When monoclinic Y₂ZnO₄ (space group C2/m, #12) is calculated with DFT (r2SCAN), the E_form is -3.17 eV atom⁻¹.